{"compound": "(0001) ScHf₃ surface", "space_group": "P6₃/mmc", "system": "7.6 Å film", "method": "PW91", "remark": "doubtful: it includes the strain energy of another functional's geometry", "surface energy per unit area [J/m²]": 1.70}